half-monolayer O on Mo(110), (2×1) structure with O in threefold-coordinated hollow sites, one impact of a neutral 50 eV Ar atom, incident at 55° from the normal, on a line that passes 1.28 Å from O 1.1 Å above the top and 1.56 Å from Mo at the top, slab at 0 K, at the moment of the greatest force on the projectile by PBEsol on r2SCAN geometries (remark: not checked against measurements; one trajectory, not a mean) -> PE vs. resting slab + distant projectile 10.83 eV